Computed values

compound	symmetry	system	theory	band gap by r2SCAN with its own U alone [eV]
trigonal Mn3As2	P-3m1	element: Mn	r2SCAN+U (U by linear response)	1.03